Q: What does r2SCAN meta-GGA give for an O vacancy holding one H in amorphous In-Ga oxide (In:Ga = 1:2) (remark: a learned potential made the glass; not checked against measurements; leaves out levels buried in the valence band; some of its traps are shallow in r2SCAN, and may ionise in a larger cell)?
A: The std. dev. over sites of the occupied defect KS level, charge -1 is 0.23 eV.

Task: estimate the HSE06 hybrid DFT result for H_i in low-density a-InGaZnO$_{4}$ (ρ = 4.75 g/cm³) (remark: a learned potential made the glass; not checked against measurements; leaves out levels buried in the valence band; some of its traps are shallow in r2SCAN, and may ionise in a larger cell).
Answer: standard deviation over sites of the filled Kohn-Sham defect level (charge -1, as a hydroxyl beside two trapped electrons) 0.43 eV

Q: What does DD-PBE0 give for H_i in a-In-Ga-Zn-O (In:Ga:Zn = 3:1:2) (remark: a learned potential made the glass; not checked against measurements; leaves out levels buried in the valence band; some of its traps are shallow in r2SCAN, and may ionise in a larger cell)?
A: The standard deviation over sites of the filled Kohn-Sham defect level (charge -1, as a hydroxyl beside two trapped electrons) is 0.39 eV.

Q: What does HSE06 hybrid DFT give for interstitial H in amorphous In-Ga-Zn oxide (In:Ga:Zn = 3:1:1) (remark: a learned potential made the glass; not checked against measurements; leaves out levels buried in the valence band; some of its traps are shallow in r2SCAN, and may ionise in a larger cell)?
A: The standard deviation over sites of the filled Kohn-Sham defect level (charge -1, as a hydroxyl beside two trapped electrons) is 0.37 eV.

Q: What does HSE06 (relaxed in HSE06) give for oxygen vacancy in amorphous mixed Ga–Zn oxide, metal ratio Ga:Zn = 1:1 (remark: a learned potential made the glass; probably too shallow; leaves out levels buried in the valence band)?
A: The std. dev. over sites of the occupied defect KS level, charge 0 is 0.33 eV.

Task: estimate the DD-PBE0 result for hydrogen interstitial in a-In$_{2}$O$_{3}$ (remark: a learned potential made the glass; not checked against measurements; leaves out levels buried in the valence band; some of its traps are shallow in r2SCAN, and may ionise in a larger cell).
Answer: standard deviation over sites of the filled Kohn-Sham defect level (charge -1, as a hydroxyl beside two trapped electrons) 0.33 eV

Task: estimate the HSE06 hybrid DFT result for an O vacancy in amorphous In-Ga-Zn oxide (In:Ga:Zn = 1:4:1) (remark: a learned potential made the glass; probably too shallow; leaves out levels buried in the valence band; some of its traps are shallow in r2SCAN, and may ionise in a larger cell).
Answer: std. dev. over sites of the occupied defect KS level, charge 0 0.41 eV